formula & space group & functional & remark & E_f [eV/atom] \\
\hline
Ag1 S1 Sc1 Se1 & No. 9 & GGA-PBE & doubtful: it includes the strain energy of another functional's geometry & -1.05 \\